Calculated properties

ordered Ba₀.₅Sr₀.₅P₂O₆ (P2/m) by DFT (PBEsol) => formation enthalpy -2.4 eV/atom
ordered In₀.₂Al₀.₈ (I4/mmm) by MACE-MPA-0 (machine-learned potential) => formation enthalpy 0.1 eV/atom
ordered In₀.₂₅Ga₀.₂₅Al₀.₅P (Cm) by PET-MAD-S 1.6 (machine-learned potential) => formation enthalpy -0.6 eV/atom
K₂TaSbO₆ (Fm3̄m) by DFT (PBEsol) => formation enthalpy -2.2 eV/atom
ordered Ga₀.₆Al₀.₄Sb₀.₂As₀.₈ (R3m) by DFT (PBE) => formation enthalpy -0.3 eV/atom
Ruddlesden–Popper Ba₃Zr₂O₇ by DFT (PBE) (remark: doubtful: it includes the strain energy of another functional's geometry) => formation enthalpy -3.2 eV/atom
PdNi (R-3m), started as R-3m by DFT (PBE) => formation enthalpy 0.1 eV/atom
Ca3ZnO4 (Pm-3m) by DFT (PBEsol) => formation enthalpy -2.6 eV/atom